Calculated properties

gaseous BCl(NMe3), name: chloro(trimethylamine)boron / PBE0-D3(BJ)//ωB97X-D3(BJ) (remark: not checked against measurements) / IP_vert 6.54 eV / adiabatic ionization energy 5.78 eV
4-layer stack of MoSi2N4 in AbBcBbA BcCaCcB AbBcBbA BcCaCcB stacking, bottom-up stacking notation, uppercase anions / rev-vdW-DF2 (remark: not checked against measurements) / calculated band gap 1.6 eV
amorphous In-Ga-Zn-O (In:Ga:Zn = 1:3:2), O atom (neighbours Ga at 1.80 Å (which has 4 O), Ga at 1.83 Å (4 O), Ga at 2.01 Å (5 O); 2.87 Å from the defect) at an O vacancy holding two H (charge 0; as two H on metals; the missing O was bonded to 2 Ga and 1 Zn; nearest metals Ga at 1.9 Å, Ga at 2.0 Å, Zn at 2.2 Å, Ga at 3.1 Å and Ga at 3.2 Å) / HSE06 ΔSCF on r²SCAN geometries (remark: not checked against measurements; a learned potential made the glass) / O 1s core-level binding energy shift relative to the O average in the defect-free film -0.29 eV
Si, Bi–Cl complex (Bi_Si–Cl_i), charge 0, C1 but nearly Cs symmetry, local vibrational mode: the only one, mostly of atoms other than the defect's Cl / PBEsol at r²SCAN's lattice (remark: may depend on the cell's size and k-points) / harmonic frequency 519 cm⁻¹
a free-standing (010) film of 6 cation layers cut from antipolar orthorhombic (Pbca) ZrO2, indexed on a 10.1 × 5.3 × 5.1 Å cell, at +1.5% biaxial strain, bare / r²SCAN+rVV10 (remark: not checked against measurements) / ⟨M–O⟩ bond length of 2-coordinated surface O atoms 1.97 Å / average Bader charge of 2-fold coordinated surface O -1.22 e / ⟨M–O⟩ bond length of 3-coordinated surface O atoms 2.11 Å / average Bader charge of 3-fold coordinated surface O -1.34 e / ⟨M–O⟩ bond length of 4-coordinated surface O atoms 2.29 Å / average Bader charge of 4-fold coordinated surface O -1.39 e
amorphous SiO2 surface with an OH density of 4.1 nm⁻², reaction [C2H3O2]* + Hf(MeCp)2Me(OMe) → Me* + [C2H3O2]Hf(MeCp)2(OMe) (Hf(MeCp)2Me(OMe) = methoxo(methyl)bis(methylcyclopentadienyl)hafnium) at a full inhibitor layer of acetic acid (bound by AcOH + OH* → C2H3O2* + H2O; 3.4 per nm²), less one molecule per cell,, 1.45 nm² surface unit cell / r²SCAN+rVV10 (remark: not checked against measurements; one patch of a glass that a learned potential made; the separated products may be too high; the slab has a lower form) / reaction energy to the fully separated products, referenced to the separated reactants -0.70 eV
aqueous oxidation of the Si-B bond of SiH2(OH)-BH3⁻ (a cluster model of boron-doped silicon) by H2O2, one-step oxidation pathway at c_etchant = 1 M, model with 3 additional explicit H₂O / ωB97M-V/SMD//B3LYP-D4 (remark: this method missed its lab check; probably too high, as this functional overestimates saddles with a long O-O bond) / electronic energy of the transition state relative to the separated reactants (Si-O forms, B-O forms, Si-B breaks, O-O breaks and H transfer) 88.4 kJ/mol
gas-phase dissociative ionization e⁻ + SiF(NHMe) → SiF + NHMe⁺ (rearranged) + 2 e⁻ / ωB97M-V//ωB97X-D3(BJ) (remark: not checked against measurements) / 0 K thermochemical limit for the reaction 10.38 eV
ruthenium thermal ALD on the Ru(0001) surface by alternating RuO4 and H2 pulses, doses: 10 Pa for 2 s then 100 Pa for 10 s, with 5 s purges / a mean-field microkinetic model on rev-vdW-DF2 (worse than guessing on published processes) (remark: this model missed its lab check; the precursor may go on decomposing, so the real window may end far lower; the film may be impure) / lower limit of the ALD temperature window (scanned from 50 to 400 °C) 150 °C / atomic layer deposition window, upper temperature (scanned 50–400 °C) 400 °C
bare C54-TiSi2(001), etch step XeF2(g) → 2 F (each on 1 Ti) + Xe (on 1 Ti) (XeF2 breaking its Xe-F bond), surface unit cell of 1.57 nm² / RPBE//r²SCAN+rVV10 (remark: not checked against measurements; its electronic state is in doubt; the surface is metastable, as it has a lower form) / reaction energy with the separated reactants as the zero of energy -7.32 eV
bcc Mo(001) / Si-terminated fluorite CoSi2(001) junction, written bottom/top, 13:9 surface unit cells matched, mismatch strain up to 0.4%, each crystal twisted by 34° from the previous one (close-packed rows) / PBEsol + Landauer transport (remark: the same calculation in r2SCAN missed its lab check on sharp joins of pure metals; an idealized interface) / resistance-area product 3.17 fΩ m² / mean electron reflectance for upward incidence from the lower Mo 81.4 % / mean electron reflection probability for incidence from the upper CoSi2 69.3 % / Landauer–Büttiker conductance per unit area 0.2380 ×10¹⁵ S/m²
the reaction cyclo[C(CH3)(O)CHCHCHCH]* → (MeCp)* + O* on Rh(211) / RPBE//rev-vdW-DF2 (remark: not checked against measurements) / ΔE_rxn (species adsorbed separately) -1.12 eV
4H-SiC, Cl–vacancy complex (Cl_C–V_C), h-site C next to h-site C, N↑ − N↓ equivalent to 1 μB with defect charge +2 and 0 μB with defect charge +1, not the ground-state form but a metastable one at charge +2 / HSE06 + one-dimensional multiphonon theory (remark: from an extrapolated curve; other routes probably dominate; such values missed their lab check badly, and real capture can be far faster) / direct MPE electron capture cross section at 300 K (initial charge +2) 3.2e-20 cm² / direct MPE electron capture cross section at 150 K (initial charge +2) 2.1e-20 cm² / direct MPE electron capture cross section at 450 K (initial charge +2) 8.2e-20 cm² / direct multiphonon electron capture coefficient at 300 K for the defect in charge state +2 6.3e-13 cm³/s / activation energy of the electron capture cross-section near 300 K, charge state +2 0.04 eV
low-density a-InGaZnO4 (ρ = 5.24 g/cm³), In atom (bonded to 5 O and 1 H; to 6 O without the defect; 2.25 Å from the defect) at an O vacancy holding two H (charge 0; as two H on metals; the missing O was bonded to 2 In and 1 Ga; nearest metals Ga at 1.8 Å, In at 2.3 Å, In at 2.4 Å, Ga at 3.2 Å and Ga at 3.4 Å) / LAK on r²SCAN geometries (remark: such values missed their lab check, which had only other elements; a learned potential made the glass) / QCC C_Q for In-115 -128 MHz
amorphous In-Ga-Zn oxide (In:Ga:Zn = 2:2:1), O atom (bonded to 1 In and 2 Ga; 3.56 Å from the defect) at interstitial H (charge -1; as H on metal; nearest metals Ga at 1.6 Å, Ga at 2.4 Å, Zn at 2.5 Å, Zn at 3.0 Å and In at 3.5 Å) / r²SCAN (remark: such values missed their lab check; a learned potential made the glass; usually not the lowest form at this charge; includes a lasting rearrangement of the glass) / ¹⁷O C_Q 6.12 MHz / asymmetry parameter of the nuclear quadrupole interaction 0.04
clean Mo(110) surface, reaction HfCpCl3 → Hf(C5H5)Cl2* + Cl* (HfCpCl3 = trichloro(cyclopentadienyl)hafnium), 1.12 nm² surface unit cell / RPBE//r²SCAN+rVV10 (remark: not checked against measurements) / adsorbed-product state energy with respect to the isolated reactants -1.08 eV
an O vacancy near the interface of amorphous Al2O3 on β-Ga2O3(-201), 4.4 Å into the amorphous Al2O3 from interface 2, at a site bonded to 3 Al / HSE06 (remark: one site in one model; this method missed its lab check) / isotropic 27Al hyperfine splitting constant of the atom bearing the most spin density, in the +1 charge state 374.5 MHz
non-crystalline Si3N4 functionalized with NH2 at 4.3 groups/nm² and NH at 4.3 groups/nm², O atom (in C2F3O2; bonded to C, and to Si of the surface) of reacted CF3COOH (split into C2F3O2 (on Si) and H (on N)), surface coverage 0.86 nm⁻² / r²SCAN ΔSCF on r²SCAN+rVV10 geometries (remark: not checked against measurements; one small patch, and a learned potential made the glass; the surface is metastable, as it has a lower form; other products may be lower) / O 1s binding energy shift relative to O bonded to C in gas-phase CF3COOH -1.69 eV / initial-state term of ΔE_B(O 1s) relative to O attached to C in CF3COOH gas -0.08 eV / final-state contribution to the O 1s core-level shift relative to O bonded to C in gas-phase CF3COOH -1.61 eV
F-43m InP with [O_P] = 1.2×10²¹ cm⁻³ (6.25% of P sites), regular array of uncharged dopant atoms, r2SCAN+rVV10-optimized cell of the undoped host, spin-orbit effects omitted / TASK on r²SCAN geometries (remark: not checked against measurements; its carriers are neither clearly free nor bound; the conduction band edge is ill-defined) / doping-induced shift of the lowest level of the split conduction band edge -1.186 eV / CB-edge spectral weight in the lowest split level 55 % / shift of the second-lowest split CBM level upon doping 0.843 eV / CB-edge spectral weight in the 2nd-lowest split level 37 %
O_i in a-In2O3, Fermi level at the CBM, chemical potential set by ½O2, site forming a peroxide-type O–O dimer in the 0 charge state, with In neighbors at 2.13 and 2.21 Å from one atom and 2.18 and 2.28 Å from the other / r²SCAN (remark: a learned potential made the glass; not checked against measurements, and a related check on crystals missed; one site in one model) / energy of formation for charge state 0 0.51 eV / energy of formation for charge state -2 0.11 eV
zinc-blende GaP (F-43m), interstitial Mg, charge +2, no free-carrier scattering / HSE06 (partly with r²SCAN force constants) + T-matrix and Boltzmann transport (remark: the same calculation in r2SCAN missed its lab check on dopants that give free carriers; the defect's scattering is probably a little low) / k_L (300 K, defect conc. 1e17 cm⁻³) 114 W m-1 K-1 / phonon thermal conductivity at 300 K and a defect density of 1 × 10¹⁸ cm⁻³ 112 W m-1 K-1 / κ_lat(300 K) at a defect concentration of 1×10¹⁹ cm⁻³ 102 W m-1 K-1 / phonon thermal conductivity at 300 K and a defect density of 1 × 10²⁰ cm⁻³ 63.0 W m-1 K-1 / κ_lat(300 K) at a defect concentration of 1×10²¹ cm⁻³ 27.8 W m-1 K-1
trigonal V2N (P-31m) / r²SCAN / unrelaxed bulk modulus (homogeneous strain, fixed internal coordinates) 287 GPa
wurtzite ZnO (P63mc), interstitial Ag / DD-RSH-CAM (remark: a lower state may be missing; less sure for a partly filled d or f shell; the host's gap may be too wide; this method missed its lab check) / (+/2+) CTL above the VBM 0.64 eV / (+/2+) CTL below the CBM 3.30 eV
cubic GaSb (F-43m), Te on Sb's site at the antiphase boundary on (110), in the q = +1 charge state / r²SCAN (VASP) (remark: not checked against measurements) / ΔE_seg (site adjacent to the fault plane, nearest position, negative = segregation favored) 0.232 eV / E_seg at the most stable site near the fault, negative for binding -0.024 eV
Nb (Im-3m), Ag on Nb's site at the 1/2⟨111⟩ screw dislocation, Burgers vector 1/2⟨111⟩, line along ⟨111⟩, one defect per 8.5 Å of line / RPBE on PBEsol geometries (remark: the same calculation in r2SCAN missed its lab check in other metals; only the best place tried, as it's hardly bound or is repelled) / defect–dislocation interaction energy, with attraction counted as positive -0.07 eV
HfSiO4 (I41/amd), As on Hf's site / DD-RSH-CAM (remark: this method missed its lab check) / highest stable charge state 1 e / q_min (lowest stable charge state) -3 e
dissociative attachment process e + CoO(OH)2 → O⁻ + Co(OH)2 in the gas phase / ωB97M-V//ωB97X-D3(BJ) (remark: not checked against measurements; unsure, as CCSD(T) disagrees) / 0 K thermochemical limit for the reaction 0.45 eV
hexagonal Ta2AlC (P6_3/mmc), H trapped at a vacancy of Al / r²SCAN (remark: not checked against measurements) / log10 of the vacancy-to-host-atom ratio at which half of the hydrogen is trapped at 100 °C -16.4 / log10 of the vacancy-to-host-atom ratio at which half of the hydrogen is trapped at 400 °C -9.2 / log10 of the vacancy-to-host-atom ratio at which half of the hydrogen is trapped at 800 °C -5.8
clean Cu(111) surface, C atom (bonded to 3 H and C; 3.4 Å above the adsorbate-free surface's top heavy atom; one of 2 alike) of intact adsorbed AlEt3, surface coverage 1.14 nm⁻² / r²SCAN ΔSCF on r²SCAN+rVV10 geometries (remark: not checked against measurements) / core-level C 1s binding-energy shift (relative to C bonded to 3 H and C in gaseous AlEt3, after adding the adsorbate-free surface's work function) -1.36 eV / initial-state part of the C 1s shift (relative to C bonded to 3 H and C in gaseous AlEt3, after adding the adsorbate-free surface's work function) 0.64 eV / final-state (screening) part of the C 1s shift (relative to C bonded to 3 H and C in gaseous AlEt3, after adding the adsorbate-free surface's work function) -2.00 eV
GaN, As-on-N substitution, charge +1, spin 1/2, about C1 symmetry, nucleus: Ga with 3 N at 1.90 to 1.91 Å and 1 As at 2.36 Å, 2.36 Å from the atom with the most spin / r²SCAN on HSE06 geometries / e²qQ/h for ⁶⁹Ga 41.8 MHz / Voronoi spin population of the atom 0.057 electrons
AlN(10-10) fully covered with Al–NH2 and N–H groups (one adsorbate per top-layer Al or N), band of the wag of NH2 bonded to Al and Hf (mixed with the twist of NH2 bonded to Al and Hf; 2 modes per cell) at the reacting site after the step N-H* + Hf(NEtMe)4 → N-Hf(NEtMe)3* + HNEtMe, 0.9 nm² supercell / PBEsol (remark: not checked against measurements; the product may have lower forms) / infrared band strength per cell for out-of-plane polarisation 73 km/mol
OH adsorbate on the (110) face of fluorinated rutile TiO2, 5.2 terminal F/nm² and 5.2 bridging F/nm², intact molecule, surface coverage 0.87 nm^-2 / r²SCAN+rVV10 (remark: a self-trapped state could be lower; the gap nearly closes, so it's sensitive to the cell and method; the surface is metastable, as it has a lower form; a bond of the surface opens) / shortest interfacial O-Ti bond, adsorbate O to substrate Ti 2.00 Å / largest change in oxygen-hydrogen bond length on adsorption -0.003 Å